First-principles data

Calculations on the (10-1) surface of MgTi3Ta2C6 in C2/m, No. 12 with r2SCAN meta-GGA (remark: on (10−1), N next to Ta, H to C) yield a r2SCAN energy of NH3 fragments coadsorbed on neighboring sites of -0.44 eV.